First-principles data

Measurements on Co (Fm-3m) find a saturation moment per atom of 1.7 μB (fcc, bulk phase value). According to LDA, β-Co has a net magnetic moment of 1.56 μB per atom.
According to PBEsol, the yttrium indium aluminum nitride Y₃InAlN₅ [Imm2] has a mean electron effective mass of 0.31 electron masses.
According to PBE, Cl substituting for O (site 1 of 2) in BaZrO3 [P4/mmm] (under +1.5% of biaxial strain in the (001) plane, 16.7% Cl) has a lattice constant a of 4.300 Å and a mean distance from the doped site to its 2 nearest neighbours of 2.410 Å.
According to r²SCAN, SnGeSi10 [Pm] has a hole mass (harmonic mean over directions) of 0.255 m_e, a highest zone-centre vibration of the computed cell of 506.1 cm⁻¹ and an energy of mixing from GeSi5 and SnSi5 in the P21/m structure of 5.224 meV/atom.
At the PBE level, the (110) surface of tantalum iridium silicide TaIrSi₂ [Pmn2₁] (slab thickness = 10.0 Å) shows a surface energy of 1.00 J/m².
According to RPBE, the (100) surface of tungsten phosphide WP₂ [C2/m] (slab thickness = 3.7 Å) has a density of states within about 0.2 eV of the Fermi level of 0.577 states/eV per atom.
When NiSi (Pnma) is measured, the work function is 4.82 eV. According to PBE, the (001) surface of MnP-type NiSi [Pnma] (5.6 Å film) has a work function of 4.35 eV.
According to PBE+D3(BJ), a 2D sheet of WSTe [P6₃mc] (1L nanosheet) has a theoretical band gap of 1.33 eV.
According to rSCAN, a 2D sheet of ordered In₀.₅Ga₀.₅Se [P6₃mc] (1L nanosheet) (remark: doubtful: it includes the strain energy of another functional's geometry) has a formation energy of -0.64 eV per atom.
At the PBE level, the (010) surface of intermetallic TiTaAl₄ [Amm2] (slab thickness = 5.8 Å) shows a work function of 4.30 eV.
According to vdW-DF, the (101̄0) surface of lonsdaleite (C) (H-capped slab of thickness 8.7 Å) has an ionization potential of 3.53 eV.
According to LDA, a neutral B-on-Si antisite in Ti6BSi2 [P-62m] (27-atom cell) has a density of states within about 0.4 eV of the Fermi level of 0.809 states/eV per atom.
According to SevenNet-l3i5 (machine-learned potential), a neutral Cᵢ center in A7 Sb (supercell size: 32 atoms, reference: pure elements) has a formation energy of 3.28 eV.
At the LDA level, the (001) surface of rock-salt ScN [Fm3̄m] (slab thickness = 8.9 Å) shows a density of states within about 0.2 eV of the Fermi level of 0.018 states/eV per atom.
According to r²SCAN+D3(BJ), a Sb(Te) center (next to 1 Hf and 2 Ti) in HfTiSe₂Te₂ [Pm] (site fraction 1/8) has a density of states within about 0.4 eV of the Fermi level of 0.284 states/eV per atom.
At the SevenNet-0 (machine-learned potential) level, the (110) surface of intermetallic Ni₂ZnGa [P4/mmm] (slab thickness = 8.1 Å) shows a surface energy of 1.14 J/m².